Simulation summary

formula, symmetry, system, theory, result
orthorhombic intermetallic SrFeGa4, "Pmma, #51", "aluminum on the gallium site (4-fold site), 1 of 16 replaced", r²SCAN, unit-cell parameter a 7.782 Å; b lattice parameter 3.958 Å; c-axis length 7.408 Å; ΔV/V (per-atom volumes) -0.192 %
orthorhombic iron boride (FeB4), "Pnnm, #58", "chromium on the iron site, 1 of 8 replaced", r²SCAN, "unit-cell parameter a 4.542 Å; b lattice parameter 5.268 Å; c-axis length 2.983 Å; doped-site bond distance d_avg, averaged over the 12 nearest neighbours 2.144 Å; ΔV/V (per-atom volumes) 0.501 %"
NbWCrMn, F-43m, -, r²SCAN, unit-cell parameter a 6.056 Å
monoclinic NbTe2, -, "cadmium on the niobium site (site 2 of 2), 1 of 9 replaced", r²SCAN, "unit-cell parameter a 14.99 Å; b lattice parameter 3.767 Å; c-axis length 9.460 Å; doped-site bond distance d_avg, averaged over the 6 nearest neighbours 2.929 Å; ΔV/V (per-atom volumes) 1.174 %"
monoclinic ReW3SSe7, "Pm, #6", -, r²SCAN+rVV10, unit-cell parameter a 5.681 Å; b lattice parameter 3.295 Å; c-axis length 13.05 Å; conventional-cell β 90.07 deg
orthorhombic gallium aluminum antimonide (Ga3AlSb4), "C2221, #20", -, r²SCAN, unit-cell parameter a 12.30 Å; b lattice parameter 12.30 Å; c-axis length 6.131 Å
tetragonal AlIn2PSb2, "I-4m2, #119", -, HSE, unit-cell parameter a 4.383 Å; c-axis length 18.62 Å; mass per unit volume 4.929 g/cm3; average nearest-neighbor distance 2.635 Å; shortest interatomic distance 2.605 Å
monoclinic Nb4Ti4Si5Ge3, "Pm, #6", -, r²SCAN, unit-cell parameter a 8.827 Å; b lattice parameter 3.587 Å; c-axis length 8.857 Å
trigonal intermetallic Sc3Pd2Cu, "P-3m1, #164", "hafnium on the scandium site (next to 1 Cu and 7 Pd), 1 of 18 replaced", r²SCAN, "unit-cell parameter a 4.634 Å; c-axis length 11.38 Å; doped-site bond distance d_avg, averaged over the 8 nearest neighbours 2.788 Å; ΔV/V (per-atom volumes) 0.202 %"
Pt3In7, Im-3m, "Cu substituting for In (4-fold site), 1 in 28", r²SCAN, "unit-cell parameter a 9.474 Å; doped-site bond distance d_avg, averaged over the 4 nearest neighbours 2.771 Å; ΔV/V (per-atom volumes) -0.940 %"
Y6ZnTe3S2, C2/m, "P substituting for S, 1 in 6", r²SCAN, "unit-cell parameter a 7.185 Å; b lattice parameter 12.40 Å; c-axis length 7.407 Å; doped-site bond distance d_avg, averaged over the 6 nearest neighbours 2.810 Å; ΔV/V (per-atom volumes) 0.392 %"
triclinic SnGe5SeTe5, "P1, #1", "copper on the tin site, 1 of 4 replaced", GGA-PBEsol, unit-cell parameter a 4.122 Å; b lattice parameter 7.230 Å; c-axis length 11.30 Å; ΔV/V (per-atom volumes) -1.349 %
AlB2As3, I-4m2, "Cd substituting for Al, 1 in 9", r²SCAN, "unit-cell parameter a 3.546 Å; c-axis length 15.85 Å; doped-site bond distance d_avg, averaged over the 4 nearest neighbours 2.500 Å; ΔV/V (per-atom volumes) 0.440 %"
NiAs-type BaO, P63/mmc, "Lu substituting for Ba, 6.25% Lu", r²SCAN, "unit-cell parameter a 3.764 Å; c-axis length 6.538 Å; doped-site bond distance d_avg, averaged over the 6 nearest neighbours 2.333 Å; ΔV/V (per-atom volumes) -2.405 %"
Cd4Zn4S3Se5, P3m1, -, r²SCAN, unit-cell parameter a 4.084 Å; c-axis length 27.08 Å
trigonal intermetallic TiTaW2, "P-3m1, #164", -, r²SCAN, unit-cell parameter a 4.530 Å; c-axis length 11.09 Å
tetragonal barium aluminum oxide (Ba3Al2O6), "I4/mmm, #139", -, r²SCAN, unit-cell parameter a 3.863 Å; c-axis length 21.78 Å; mass per unit volume 5.742 g/cm3; average nearest-neighbor distance 2.112 Å; average distance from Al to its 5 nearest neighbors 1.932 Å
trigonal Mo2TiSe2Te4, "P3m1, #156", "bismuth on the tellurium site (site 2 of 4), 1 of 16 replaced", r²SCAN+rVV10, "unit-cell parameter a 3.514 Å; c-axis length 21.24 Å; doped-site bond distance d_avg, averaged over the 3 nearest neighbours 2.886 Å; ΔV/V (per-atom volumes) -0.119 %"
monoclinic Sn3ZrS7Se, "Pm, #6", -, HSE06+D3, unit-cell parameter a 8.789 Å; b lattice parameter 3.663 Å; c-axis length 8.896 Å; mass per unit volume 4.356 g/cm3; average nearest-neighbor distance 2.556 Å; conventional-cell β 92.25 deg
rhombohedral cobalt copper sulfide (Co3CuS8), "R-3, #148", "selenium on the sulfur site (next to 3 Co and 1 S), 1 of 16 replaced", r²SCAN, "unit-cell parameter a 7.901 Å; c-axis length 9.573 Å; doped-site bond distance d_avg, averaged over the 4 nearest neighbours 2.365 Å; ΔV/V (per-atom volumes) 1.198 %"
hexagonal intermetallic PdAg3, "P63/mmc, #194", -, r²SCAN, unit-cell parameter a 5.724 Å; c-axis length 4.687 Å
c-Zr3N4, I-43d, "Sn substituting for Zr, 1 in 12", r²SCAN, "unit-cell parameter a 6.800 Å; doped-site bond distance d_avg, averaged over the 8 nearest neighbours 2.382 Å; ΔV/V (per-atom volumes) 1.008 %"
CaLaAgSe3, P21/m, -, r²SCAN, unit-cell parameter a 8.559 Å; b lattice parameter 4.185 Å; c-axis length 9.273 Å
monoclinic copper indium aluminum oxide (Cu4In3AlO8), "C2/m, #12", -, r²SCAN, unit-cell parameter a 11.61 Å; b lattice parameter 3.181 Å; c-axis length 11.16 Å